DFT results

[DFT-PBEsol] Ti4TaNbRu6 (Amm2): alloy formation enthalpy from the Cmmm parent compounds Ti2TaRu3 and Ti2NbRu3 = -0.314 meV/atom